DFT results

When the In_Hg defect in ordered Hg0.5Zn0.5O in I-42d (1 in 8) is calculated with vdW-DF-C09 (remark: doubtful: it includes the strain energy of another functional's geometry), the energy of substitution is -2.4 eV.

We ran r2SCAN+rVV10 on Zr substituting for Nb in NbMo4 in I4/m (1 in 5) and found that its energy of substitution is 0.3 eV.

When the Ru_Co defect (site 1 of 2) in Mn2IrCo2PtAl2 in P-4m2 (1 in 8) is calculated with GGA-PBEsol, the energy of substitution is 0.0 eV.

When the P_N defect in silver tetracyanoborate in P-43m (1 in 16) is calculated with SCAN+rVV10 (remark: doubtful: it includes the strain energy of another functional's geometry), the energy of substitution is 1.6 eV.

We ran r2SCAN meta-GGA on Ti substituting for Sc in YScAl2N4 in P2/m (1 in 4) and found that its energy of substitution is 1.0 eV.

When Sr substituting for La in Mg2LaAg in F-43m (1 in 8) is calculated with r2SCAN+D3(BJ), the energy of substitution is 0.8 eV.

When the Cd_In defect in Mg2RuIn in P6_3/mmc (1 in 8) is calculated with DFT-LDA (remark: doubtful: it includes the strain energy of another functional's geometry), the energy of substitution is 0.6 eV.

When the Y_Sr defect (site 1 of 2) in Sr2Ag2SeTeF2 in P4mm (1 in 8) is calculated with AM05 (remark: doubtful: it includes the strain energy of another functional's geometry), the energy of substitution is 1.4 eV.

When the Sb_Ge defect (site 2 of 9) in Ge9Si5 in Cm (1 in 27) is calculated with PET-MAD-S 1.6 (machine-learned potential), the energy of substitution is 0.8 eV.

We ran HSE06 hybrid DFT on La substituting for Ca in CaIn2Bi2 in P63/mmc (1 in 6) (remark: doubtful: it includes the strain energy of another functional's geometry) and found that its energy of substitution is 0.1 eV.

When the N_O defect in SrCu7O12 in Im-3 (1 in 24) is calculated with GGA-PBEsol, the energy of substitution is 3.4 eV.

We ran PET-OMat-S (machine-learned potential) on the I_S defect (site 1 of 2) in Sc8P3S4O in R-3m (1 in 8) and found that its energy of substitution is 2.0 eV.